Calculated properties

crystal & symmetry & case & method & remark & result \\
\hline
Ag4Mn3O8 & P41212 & temperature: 300, mass of: Ag, mass: 9.0 & Boltzmann equation in r2SCAN+U, with Ag's mass set to 9 & without scattering by spins & mean lattice thermal conductivity at 300 K by the Boltzmann equation in r2SCAN+U, with one element's mass changed 2.65 W/(m K); lattice thermal conductivity in its best direction at 300 K by the Boltzmann equation in r2SCAN+U, with one element's mass changed 2.79 W/(m K); lattice thermal conductivity in its worst direction at 300 K by the Boltzmann equation in r2SCAN+U, with one element's mass changed 2.36 W/(m K); ratio of the best direction's lattice thermal conductivity to the worst's at 300 K by the Boltzmann equation in r2SCAN+U, with one element's mass changed 1.18; mean lattice thermal conductivity with one isotope of each element at 300 K by the Boltzmann equation in r2SCAN+U, with one element's mass changed 2.65 W/(m K); lattice thermal conductivity along a at 300 K by the Boltzmann equation in r2SCAN+U, with one element's mass changed 2.79 W/(m K) \\
NaHg$_{8}$ & P6/mmm & - & r2SCAN & - & net magnetic moment 0.0 μB/atom \\
ordered Sn$_{0.75}$Ge$_{0.25}$O$_{2}$ & Immm & - & r2SCAN & - & formation energy -1.8 eV/atom \\
CaSnSe$_{2}$ & R$\bar{3}$m & - & HSE06 & - & calculated least direct gap 1.45 eV; density 4.84 g/cm³; energy above competing phases 68 meV/atom \\
SOF2 & P21/c & (10-2) surface & r2SCAN+rVV10 & - & surface energy 0.1 J/m2 \\
RhAl$_{3}$ & P6$_{3}$/mmc & - & r2SCAN & - & bulk modulus 148 GPa \\
NaGaSnP2 & P63mc & - & HSE06 & - & volume 23 Å³/atom \\
Bi3Mg6InAl2Te6 & P31m & - & r2SCAN+rVV10 & - & net magnetic moment 0.0 μB/atom \\
Bi$_{3}$RuO$_{7}$ & P$\bar{1}$ & - & HSE06 & - & net magnetic moment 0.0 μB/atom \\
BaCa$_{2}$Te$_{3}$ & P$\bar{3}$m1 & - & r2SCAN & - & volume 36 Å³/atom \\
AlCrP$_{2}$O$_{2}$N$_{4}$ & Pmc2$_{1}$ & - & r2SCAN & - & net magnetic moment 0.0 μB/atom \\
Ag2CdSnO4 & C2/m & - & r2SCAN & - & volume 15 Å³/atom \\